{"compound": "orthorhombic Ge2H6BrCl", "space_group": "Pmc21, #26", "method": "r2SCAN+D4", "net magnetic moment μ [μB/atom]": 0.0}
{"compound": "tetragonal TaZrSi", "space_group": "P4/nmm, #129", "method": "DFT-PBE", "net magnetic moment μ [μB/atom]": 0.0}
{"compound": "Co2RhCl6", "space_group": "Pnnm", "method": "r2SCAN+rVV10", "net magnetic moment μ [μB/atom]": 0.0}
{"compound": "NaLuS2", "space_group": "R-3m", "method": "HSEsol", "net magnetic moment μ [μB/atom]": 0.0}
{"compound": "monoclinic Ni2RaSb2", "space_group": "C2/m, #12", "method": "r2SCAN+rVV10", "net magnetic moment μ [μB/atom]": 0.0}
{"compound": "KAlSe2", "space_group": "C2/c", "method": "r2SCANh", "net magnetic moment μ [μB/atom]": 0.0}
{"compound": "Al4AsP3", "space_group": "P-43m", "method": "HSEsol", "net magnetic moment μ [μB/atom]": 0.0}
{"compound": "tetragonal Co2Mn", "space_group": "P4/mmm, #123", "method": "DFT-r2SCAN", "net magnetic moment μ [μB/atom]": 2.3}
{"compound": "orthorhombic UAgRbSe3", "space_group": "Cmcm, #63", "method": "DFT-PBE", "net magnetic moment μ [μB/atom]": 0.0}
{"compound": "rhombohedral TlOBr", "space_group": "R-3m, #166", "method": "r2SCAN+rVV10", "net magnetic moment μ [μB/atom]": 0.0}
{"compound": "orthorhombic Pd2Li5", "space_group": "Ibam, #72", "method": "DFT-r2SCAN", "net magnetic moment μ [μB/atom]": 0.0}
{"compound": "tetragonal Ru2CaAs2", "space_group": "I4/mmm, #139", "method": "r2SCAN+rVV10", "net magnetic moment μ [μB/atom]": 0.0}